{"compound": "α-Al2O3", "space_group": "R-3c, no. 167", "system": "N_O–V_O, charge 0, spin 1/2, about C1 symmetry, nucleus: Al with 5 O at 1.85 to 1.94 Å, with the most spin", "method": "PBEsol on HSE06 geometries", "²⁷Al quadrupolar coupling constant [MHz]": 6.07, "∫(ρ↑ − ρ↓) dV over the atom's Voronoi cell [electrons]": 0.249}